- InGa$_{2}$AlO$_{6}$ (space group R3): HSE06@PBE calculated band gap 4.34 eV